formula & space group & theory & plasma frequency [eV] & RMS Fermi velocity [×10⁵ m/s] & product of electrical resistivity ρ and carrier mean free path λ [×10⁻¹⁶ Ω m²] & lowest free-carrier plasma energy [eV] & maximum Drude plasma frequency [eV] & figure of merit ρλ along the optimal transport axis [×10⁻¹⁶ Ω m²] \\
\hline
rhombohedral intermetallic VGa$_{12}$Al$_6$ & #148 & r2SCAN & 4.31 & 7.02 & 19.6 & 4.28 & 4.36 & 19.2 \\